First-principles data

the gas-phase ion-pair formation e⁻ + Mn(MeCp)(CO)2 → Mn(CO)2⁺ + MeCp⁻ + e⁻ was studied in r2SCAN-D4//ωB97X-D3(BJ) (remark: not checked against measurements; a ground state's spin is unsure), where its thermochemical reaction threshold ΔE(0 K) equals 9.18 eV.
Within RPBE//r2SCAN+rVV10, the reaction BH2* → BH* + H* (decomposition of an adsorbed fragment; the group's H moves to a surface Ge atom that is two bonds from its site, and its B atom bonds to a surface Sn atom that is bonded to its site) at the two atoms of one dimer (Ge-BH2 and Sn-H) on otherwise adsorbate-free Ge(001)-(2×1) (slab model with a 2.56 nm² lateral cell) (remark: r2SCAN+rVV10 missed its lab check on barriers; the surface rearranged as it relaxed) is found to have a reaction barrier of 1.76 eV and a barrier for the reverse reaction of 0.77 eV.
the displacement of one H2O from [Pt(H2O)4]²⁺(aq) by C6H4N3⁻(aq) to form [Pt(C6H5N3)(OH)(H2O)2]⁺(aq) (ligand, in any protonation state: benzotriazole) was studied in PBE0-D3(BJ)/SMD//B3LYP-D4 with 12 explicit outer waters (remark: the same calculation in ωB97M-V/SMD missed its lab check; the method's mean absolute error on like measurements is 2.2 log units), where its log10 of the stability constant at 25 °C equals 15.3.
N diffusion into the Al/Sc-terminated Al3Sc(111) surface (N coverage 4.6 nm⁻² (4 per cell), least strongly bound atom, lowest-energy adsorption site → lowest-energy subsurface site (depth ≤ 2.15 Å), others stay on the surface) was studied in r2SCAN+rVV10 on rescaled rev-vdW-DF2 geometries (remark: not checked against measurements), where its Ea (overall, without ZPE) equals 0.97 eV.
Within PBEsol, Mn on Ir's site at the 1/2⟨110⟩ edge dislocation in Ir in Fm-3m (Burgers vector 1/2⟨110⟩, line along ⟨112⟩, glide plane (111), one defect per 9.4 Å of line) is found to have a nearest-neighbor distance of Mn in the bulk of 2.68 Å, a Löwdin atomic charge on Mn (bulk) of 0.40 e and a Hirshfeld magnetic moment of Mn in the bulk of 2.25 μ_B.
Within HSE06, P21/c-phase HfO2 with 12.5% of cation sites Gd, 6.25% of cation sites Ce and 3.12% of O sites vacant to compensate charge (σ = 0, single SQS configuration, Hf26Gd4Ce2O62) (remark: not checked against measurements) is found to have an average high-frequency dielectric constant ε∞ of 4.23.
HCOOH adsorbed on Ge(100)-(2×1), with one H on each dimer atom (coverage 0.78 per nm², intact) was studied in rev-vdW-DF2//r2SCAN+rVV10 (remark: not checked against measurements), where its binding energy to the surface (negative if bound) equals -0.29 eV.
TaCl5 adsorbed on Si(100)-(2×1), with one OH and one H on each dimer, and every OH on the same side of the row (coverage 0.85 per nm², intact) was studied in HSE06-D3//r2SCAN+rVV10 (remark: not checked against measurements), where its binding energy to the surface (negative if bound) equals -1.61 eV.
Within HSE06, Fe_{i} in low quartz (SiO2) (charge +1, spin 3/2, about C2 symmetry, nucleus: Fe with 4 O at 2.11 Å, part of the defect and with the most spin) is found to have a net spin within the atom's Voronoi cell of 2.912 electrons, a l = 0 projected spin population in the atom's PAW sphere of -0.004 electrons, a p-orbital spin population in the atom's PAW sphere of 0.018 electrons and an atomic d spin population ρd (PAW sphere) of 2.849 electrons.
Within rev-vdW-DF2, an adlayer of Cp on Ru(10-11) (1.59 nm² cell) (remark: not checked against measurements; at best metastable in rev-vdW-DF2; a forced packing, past saturation) is found to have an average formation energy per adsorbed species at 5.0 per square nanometre, relative to CH4 and H2 in the gas phase of 5.30 eV.
Within transition-state theory on rev-vdW-DF2//r2SCAN+rVV10, the reaction [C4H10O3P]* + Ru(tmm)(CO)3 → [C4H10O3P]Ru(tmm)(CO)2* + CO (Ru(tmm)(CO)3 = tricarbonyl(trimethylenemethane)ruthenium) at a full inhibitor layer of butylphosphonic acid (bound by BuPO3H2 → PC4H10O3* + ½ H2; 5.6 per nm²) on bare TiN(100) surface (1.78 nm² slab cell, gas phase at 10 Pa) (remark: not checked against measurements; from a constrained structure, not a true saddle; its electronic state is in doubt; the final products' energy is unknown; with estimated vibrations) is found to have a log10 of the net rate per site in s⁻¹ at 150 °C, ignoring competing reactions of -111.5, a log10 of the net rate per site in s⁻¹ at 250 °C, ignoring competing reactions of -90.6 and a log10 of the net rate per site in s⁻¹ at 350 °C, ignoring competing reactions of -76.4.
electron-impact ion-pair formation from gas-phase WO2F2 giving WO2F⁺ and F⁻ was studied in r2SCAN-D4//ωB97X-D3(BJ) (remark: not checked against measurements), where its thermochemical reaction threshold ΔE(0 K) equals 12.62 eV.
Within transition-state theory on r2SCAN+rVV10, (1,3-cyclohexadiene)(p-cymene)ruthenium adsorbed on amorphous Si3N4 with surface densities of 4.3 NH2 and 4.3 NH per nm² (1.16 nm² of surface per supercell) (remark: not checked against measurements; one patch of a glass that a learned potential made; the slab has a lower form) is found to have an Arrhenius desorption activation energy of the intact molecule at 250 °C of 0.92 eV, a log10 of the prefactor of molecular desorption in s⁻¹ at 250 °C of 18.3, a 150 °C rate constant for desorption as the intact molecule, as log10(k/s⁻¹) of 7.3, a 250 °C rate constant for desorption as the intact molecule, as log10(k/s⁻¹) of 9.5, a 350 °C rate constant for desorption as the intact molecule, as log10(k/s⁻¹) of 10.9 and a 450 °C rate constant for desorption as the intact molecule, as log10(k/s⁻¹) of 11.9.
the reaction CH* + O* → OH* + C* on Mo(110) was studied in optB88-vdW//rev-vdW-DF2 (remark: the same calculation in rev-vdW-DF2 missed its lab check), where its energy barrier measured from the isolated adsorbed reactants equals 2.10 eV.
Within r2SCAN+rVV10, a shorted MIM structure with nickel-terminated NiAl(001) plates and a (001)-oriented P4mm PbTiO3 insulator (film: 17 cation layers, termination: PbO, electrodes: NiAl (CsCl prototype) strained to the film, model: abrupt single-domain, layer order: interface to interface in the direction of P) (remark: not checked against measurements) is found to have a layer-averaged cation Bader charge (cation layer 13) of 1.43 e, a layer-averaged cation Bader charge (cation layer 14) of 2.29 e, a layer-averaged cation Bader charge (cation layer 15) of 1.43 e, a layer-averaged cation Bader charge (cation layer 16) of 2.29 e and a layer-averaged cation Bader charge (cation layer 17) of 1.02 e.
Within r²SCAN, substitutional F at the O site in a-InGaZnO with In:Ga:Zn = 1:1:2 (charge -1, as a fluoride ion, with two electrons trapped near it, with F bonded to Ga at 1.94 Å, Ga at 2.10 Å, Zn at 2.16 Å) (remark: a learned potential made the glass; in a larger cell the conduction band may take its electrons) is found to have a harmonic wavenumber of the highest localised defect vibration (host immobilised) of 387 cm-1 and a net charge on that F (Bader partitioning) of -0.80 e.
Within PBE0-D3(BJ)//ωB97X-D3(BJ), the gas-phase dissociative ionization e⁻ + Ir(MeCp)(C2H4) → Ir(C2H4) + MeCp⁺ + 2 e⁻ (remark: not checked against measurements; a ground state's spin is unsure) is found to have a thermochemical reaction threshold ΔE(0 K) of 11.83 eV.
Within RPBE, the Σ5 (001) twist grain boundary in fcc Ag (remark: the same calculation in r2SCAN missed its lab check) is found to have a grain boundary formation energy of 0.362 J/m2.
Within B2GP-PLYP-D3(BJ)//ωB97X-D3(BJ), the gas-phase dissociative ionization e⁻ + InMe2(SiH3) → InMe2 + SiH3⁺ + 2 e⁻ (remark: not checked against measurements) is found to have a thermochemical reaction threshold ΔE(0 K) of 10.67 eV.
Within binary-encounter-Bethe (BEB) theory on Hartree-Fock orbitals with an ωB97M-V threshold, gaseous Co(SiCl3)(CO)3 (name: tricarbonyl(trichlorosilyl)cobalt) (remark: not checked against measurements; its ionization threshold is unsure; Hartree-Fock's electronic state may differ from DFT's) is found to have an electron-impact total ionization cross section (TICS) at 70 eV of 20.5 Å², an electron-impact total ionization cross section (TICS) at 100 eV of 20.7 Å², an electron-impact total ionization cross section (TICS) at 200 eV of 17.6 Å², an electron-impact total ionization cross section (TICS) at 500 eV of 11.0 Å² and an electron-impact total ionization cross section (TICS) at 1000 eV of 6.83 Å².
the process e⁻ + Mo(CO)2(N2) → Mo(CO)2⁻ + N2 (DEA, gas phase) was studied in ωB97M-V//ωB97X-D3(BJ) (remark: not checked against measurements), where its thermochemical reaction threshold ΔE(0 K) equals 0.04 eV.
Within r²SCAN, H_{i}–N_{i} in monoclinic HfO2 (spin-polarized, total moment 1 μB at charge state +1 and 0 μB at charge state 0, not the lowest-energy structure but a metastable one at charge state +1) (remark: one charge is never the lowest (negative U)) is found to have a mass-weighted displacement ΔQ between charge states +1 and 0 of 3.72 amu^½ Å and a maximum atomic displacement between charge states +1 and 0 of 0.38 Å.
Within B2GP-PLYP-D3(BJ)//ωB97X-D3(BJ), gaseous SiF2(OEt) (name: ethoxodifluorosilicon) (remark: not checked against measurements) is found to have a vertical ionization energy of 9.24 eV, an adiabatic ionization potential of 7.66 eV, a vertical electron affinity of 1.06 eV, an adiabatic electron affinity (AEA) of 1.94 eV and a vertical detachment energy of the anion of 2.85 eV.
the gas-phase dissociation SnMe3(CF3)⁻ → SnMe3 + CF3⁻ was studied in ωB97M-V//ωB97X-D3(BJ) (remark: not checked against measurements; the ion is at best metastable; a dipole-bound anion wouldn't show in this basis), where its D(0 K) equals 1.19 eV.